Calculated properties

GGA-PBE predicts that a Nb_{Mo} center in C40 moly disilicide (1/9 substitution) has a substitution energy of -0.24 eV.
r²SCAN predicts that the Cu3Ni2 (001) surface (C2/m, No. 12) (4.0 Å thick film) (remark: doubtful) has a density of states within about 0.2 eV of the Fermi level of 0.930 states/eV per atom and a spin polarisation near the Fermi level of -65.43 %.
GGA-PBEsol gives the Heusler Co2GaMn (110) surface (8.0 Å thick film) a surface energy of 2.47 J/m².
MACE-MPA-0 (machine-learned potential) predicts that NaBiZr2O6 (C2/m) has an elastic Debye temperature of 321.3 K.
rev-vdW-DF2 predicts that a slab model of the (010) surface of ruthenium ditelluride (thickness ≈ 13 Å, Se substituted for the outermost Te) has an ionization potential of 5.13 eV.
RPBE gives a Ge_{Si} center (site 3 of 5) in C6PbSi5 (Cm, No. 8) (1/10 substitution) a calculated widest gap near the Fermi level of 0.756 eV and a calculated gap between filled and empty levels of 0.756 eV.
revTPSS gives Ag4O4W (I4/mmm, No. 139) a mean electron effective mass of 0.32 electron masses.
GGA-PBE gives a Si_{P} center in Cs2PSTi (P2/m, No. 10) (1/5 substitution) a density of states within about 0.4 eV of the Fermi level of 0.610 states/eV per atom, a spin polarisation near the Fermi level of 41.51 %, a net spin moment of the cell of 6.036 μB and a largest spin moment on one atom of 0.976 μB.
GGA-PBEsol gives the (100) facet of ferrotapiolite (ferrous tantalate) (4.8 Å thick film) a net magnetic moment of 0.44 μB per atom.
GGA-PBE gives a V_{Se}^× center (6-fold site) in a sheet of Sc2Se2Te (35 atoms per supercell) (remark: doubtful) an ionization potential of 5.25 eV.
GGA-PBE predicts that the GePd2Si (100) surface (Pmma, No. 51) (4.9 Å thick film) has a surface energy of 0.63 J/m².
PET-OMat-S (machine-learned potential) predicts that Mg3Sn (Cmmm) has a volume of 23.1 Å³ per atom.